When gaseous Si(CH3)2(N(CH3)2)(OCH2CH3) is calculated with ωB97X-D3(BJ), the dipole moment is 1.28 D.